O₂ as a molecular interstitial in a low-density model of amorphous InGaZnO₄ at 5.24 g/cm³ (EF = E_CBM, with respect to O₂(g), site bordering a void, geometry at charge 0: spin-triplet O₂, both O atoms without metal bonds) was studied in r2SCAN (remark: a learned potential made the glass; not checked against measurements, and a related check on crystals missed; without dispersion; one site in one model), where its formation energy (charge 0) equals -0.17 eV, its formation energy (charge -1) equals 0.17 eV and its formation energy (charge -2) equals -0.44 eV.
Within RPBE//rev-vdW-DF2, the cyclic adsorbate cyclo[C(CHC)CH(O)CHCCCH] on a Ru(101̄1) slab (remark: the same calculation in rev-vdW-DF2 missed its lab check) is found to have a formation energy (against CH4(g), H2O(g) and H2(g)) of 10.82 eV.
Within r2SCAN+rVV10//rev-vdW-DF2, NbCp2 adsorbed on Si-terminated NbSi2(10-12) (remark: the same calculation in rev-vdW-DF2 missed its lab check) is found to have a formation energy (against Nb(s), CH4(g) and H2(g)) of 10.56 eV.
Within HSE06, self-trapped holes (a peroxide at charge +2) in amorphous In-Ga-Zn oxide (In:Ga:Zn = 3:2:1) (on atoms within a few Å of an O site at the top of the valence band, originally bonded to Ga at 2.01 Å, In at 2.12 Å, In at 2.12 Å, Zn at 2.15 Å, Fermi level at the conduction band minimum, against the perfect film) (remark: a learned potential made the glass; not checked against measurements, and a related check on crystals missed; one site in one model) is found to have a formation energy (charge +2) of 3.43 eV.